| Formula | Symmetry | System | Functional | D(E) averaged from about 0.4 eV below to about 0.4 eV above E_F [states/eV per atom] | ΔE vs. the undeformed cell [meV per atom] | Axial stress under uniaxial loading (tensile positive) [GPa] |
|---|---|---|---|---|---|---|
| Nb2WMoSe8 | Pmm2 | -2.25% uniaxial strain along [001] | GFN1-xTB (tight binding) | 0.571 | 3.706 | -2.642 |